Calculated properties

HgCu2SiSSe3 (Cm, #8) | hybrid DFT (HSE06) | calculated energy band gap: 1.14 eV